Calculated properties

| Compound | Space group | System | Theory | Remark | N(E) within ~0.4 eV of EF [states/eV per atom] |
|---|---|---|---|---|---|
| orthorhombic ordered NiSi0.25Ge0.75 | No. 31 | +1% strain applied along the [001] axis | DFT (PBEsol) | - | 0.293 |
| rhombohedral LaIr3 intermetallic | No. 166 | (0001)-plane biaxial strain: +1.6% | DFT (PBE) | doubtful: the average over energy may be far from the value at the Fermi level itself, and can even change the other way | 0.880 |